| Compound | Symmetry | System | Method | E$_{vac}$ − E$_{VBM}$ [eV] |
|---|---|---|---|---|
| YSiTe3 | P-31m | sheet, 2 layers | v2-sregTM | 5.8 |